Computed values

We ran AM05 on the (0001) corundum-type In2O3 surface (9.8 Å film) and found that its CBM depth below vacuum is 5.44 eV. When In2O3 (Ia-3) is measured, the electron affinity is 4.5 eV.